DFT results

Ga4AlPAs4 [R3m], -2.25% biaxial strain in the (0001) plane
functional: HSE
average volume per atom: 21.6 Å3/atom